When Ge2Te3 [P-31m] is calculated with r²SCAN+D4 (remark: without scattering by electrons), the κ<sub>lat</sub> along the a axis at 300 K from the phonon Boltzmann equation in r2SCAN is 2.33 W/(m K), the lattice thermal cond. κ<sub>latt</sub> ∥ b (T = 300 K, r2SCAN, Boltzmann eq.) is 2.33 W/(m K), the c-axis lattice thermal conductivity at 300 K from the Boltzmann transport equation with r2SCAN is 0.83 W/(m K), the isotopically pure average lattice thermal conductivity at 300 K (r2SCAN, BTE) is 1.84 W/(m K) and the highest directional κ<sub>L</sub> at 300 K (r2SCAN+vdW) is 2.3 W/(m K). When In4AsP3 [I-42m] is calculated with r²SCAN+rVV10, the bulk elastic modulus is 68 GPa. When Ca<sub>3</sub>Si<sub>9</sub>B<sub>36</sub>C [R3m, no. 160] is calculated with TASK, the calculated energy difference ΔE<sub>g</sub> between the smallest direct and fundamental band gaps in TASK is 0.26 eV. We ran phonons alone in r²SCAN, at 300 K on ScMoB<sub>4</sub> [Pmma, no. 51] (spin-orbit: if heavy) and found that its resistivity due to electron-phonon scattering at 300 K is 19.73 μΩ cm and its electron mean free path λ at 300 K (r2SCAN, with any SOC correction) is 8.3 nm.